## Mg at the Σ9 symmetric tilt GB in fcc Rh with boundary plane (221) and tilt axis [1-10], GB solute coverage = 1.15 atoms nm⁻²
DFT-PBEsol results
remark: the same calculation in r2SCAN missed its lab check
segregation energy at the most stable site, relative to the most stable site in bulk Rh (negative = bound): -0.17 eV